* strontium technetium oxide (SrTcO3), (110) film, thickness: approx. 10 Å, indexing: ordered cell, substitution: S for outermost O: WC electron affinity 3.73 eV